Simulation summary

* clean TiN(100) vs. a-SiO2 with 4.1 OH/nm², initial uptake of tricarbonyl(trimethylenemethane)ruthenium after the inhibitor butanethiol (100 Pa; a full layer wherever it stays), at 10 Pa precursor: transition-state theory on rev-vdW-DF2//r2SCAN+rVV10 (no better than guessing on published processes) (remark: this method missed its lab check on sticking probabilities; first steps on ideal surfaces, not a film's selectivity; one patch of a glass that a learned potential made; the limits are for a further step that takes 1 s or no time; the reference surface relaxed to a lower form; the slab has a lower form; this approach missed its lab check on selectivity; uptake on TiN(100) may be too low) lower bound on log₁₀(r_TiN(100)/r_SiO2) at 250 °C -47.6, lower bound on log₁₀(r_TiN(100)/r_SiO2) at 350 °C -40.1, upper bound on log10(r_TiN(100)/r_SiO2) at 250 °C -45.2, upper bound on log10(r_TiN(100)/r_SiO2) at 350 °C -36.0